Simulation summary

Task: estimate the HSE06 hybrid DFT result for O vacancy with added N near the amorphous SiO2/amorphous InGaZnO4 interface (model 2) (a-InGaZnO4 side of interface 2, d = 0.5 Å) (remark: one site in one model; this method missed its lab check).
Answer: isotropic N-14 hyperfine coupling constant of the atom with the largest spin density, charge state 0 27.8 MHz

Task: estimate the HSE06 hybrid DFT result for O vacancy with added N near the amorphous Al2O3/amorphous InGaZnO4 interface (a-Al2O3 side of interface 2, d = 1.4 Å) (remark: one site in one model; this method missed its lab check).
Answer: isotropic N-14 hyperfine coupling constant of the atom with the largest spin density, charge state 0 19.4 MHz

Q: What does HSE06 hybrid DFT give for an O vacancy with added N near the interface of amorphous Al2O3 on amorphous InGaZn4O7 (0.1 Å into the amorphous Al2O3 from interface 1) (remark: one site in one model; this method missed its lab check)?
A: The isotropic N-14 hyperfine coupling constant of the atom with the largest spin density, charge state +2 is 37.3 MHz.

Task: estimate the HSE06 hybrid DFT result for a Ga vacancy near the interface of Al2O3 on GaN(0001) (depth 3.4 Å in GaN, interface 1 = Ga-polar (0001) GaN meeting Al2O3, 4 N nearest neighbours) (remark: one site in one model; the defect moves or rebonds away from this site; this method missed its lab check).
Answer: isotropic N-14 hyperfine coupling constant of the atom with the largest spin density, charge state +2 53.7 MHz

Q: What does HSE06 hybrid DFT give for O vacancy with added N near the amorphous HfO2/amorphous In2O3 interface (a-HfO2 side of interface 1, d = 0.0 Å) (remark: one site in one model; this method missed its lab check)?
A: The isotropic N-14 hyperfine coupling constant of the atom with the largest spin density, charge state +4 is 35.1 MHz.

Task: estimate the HSE06 hybrid DFT result for O vacancy with added N near the amorphous HfO2/amorphous InGa3Zn2O8 interface (a-HfO2 side of interface 1, d = 5.8 Å) (remark: one site in one model; this method missed its lab check).
Answer: isotropic N-14 hyperfine coupling constant of the atom with the largest spin density, charge state +3 25.6 MHz

Q: What does HSE06 hybrid DFT give for interstitial H near the interface of Si3N4 with Al0.25Ga0.75N of either polarity (interface 2: Si3N4 on N-face Al0.25Ga0.75N(000-1), distance into amorphous Si3N4: 5.4 Å, coordination at charge +1: 1 N, at charge -1: 1 Si) (remark: one site in one model; this method missed its lab check)?
A: The isotropic N-14 hyperfine coupling constant of the atom with the largest spin density, charge state 0 is 27.0 MHz.

Q: What does HSE06 hybrid DFT give for an O vacancy with added N near the interface of amorphous Al2O3 on amorphous SiO2 (1.2 Å into the amorphous Al2O3 from interface 1) (remark: one site in one model; this method missed its lab check)?
A: The isotropic N-14 hyperfine coupling constant of the atom with the largest spin density, charge state 0 is 23.3 MHz.

Q: What does HSE06 hybrid DFT give for O vacancy with added N near the amorphous Al2O3/amorphous InGa3Zn2O8 interface (a-InGa3Zn2O8 side of interface 1, d = 1.1 Å) (remark: one site in one model; this method missed its lab check)?
A: The isotropic N-14 hyperfine coupling constant of the atom with the largest spin density, charge state 0 is 32.7 MHz.

Task: estimate the HSE06 hybrid DFT result for an N dangling bond bonded to three Ga, close to the interface of Si3N4 on polar GaN faces (N-face GaN(000-1)/Si3N4, interface no. 2, 1.0 Å on the GaN side) (remark: one site in one model; this method missed its lab check).
Answer: isotropic N-14 hyperfine coupling constant of the atom with the largest spin density, charge state 0 39.2 MHz

Task: estimate the HSE06 hybrid DFT result for a near-interface O vacancy with N incorporated in an amorphous Al2O3/bixbyite In2O3(001) stack (site in bixbyite In2O3, depth 7.3 Å, origin at interface 1) (remark: one site in one model; this method missed its lab check).
Answer: isotropic N-14 hyperfine coupling constant of the atom with the largest spin density, charge state 0 23.8 MHz

Task: estimate the HSE06 hybrid DFT result for O vacancy with added N near the amorphous HfO2/amorphous In3GaZn2O8 interface (a-In3GaZn2O8 side of interface 1, d = 2.9 Å) (remark: one site in one model; this method missed its lab check).
Answer: isotropic N-14 hyperfine coupling constant of the atom with the largest spin density, charge state 0 26.0 MHz

Q: What does HSE06 hybrid DFT give for O vacancy with added N near the amorphous Al2O3/amorphous In3GaZn2O8 interface (a-In3GaZn2O8 side of interface 1, d = 0.4 Å) (remark: one site in one model; the passivant doesn't stay bonded at the defect; this method missed its lab check)?
A: The isotropic N-14 hyperfine coupling constant of the atom with the largest spin density, charge state +2 is 8.0 MHz.

Q: What does HSE06 hybrid DFT give for a •N≡Ga3 center near the interface of Al2SiO5 on GaN(0001) (N-face GaN(000-1)/Al2SiO5, interface no. 2, 1.2 Å on the GaN side) (remark: one site in one model; this method missed its lab check)?
A: The isotropic N-14 hyperfine coupling constant of the atom with the largest spin density, charge state 0 is 36.0 MHz.